{"formula": "hexagonal close-packed Re", "xc": "GGA-PBE", "DOS near EF (about ±0.2 eV) [states/eV per atom]": 0.872, "mean magnitude of the group velocity on the Fermi surface [10⁵ m/s]": 5.343}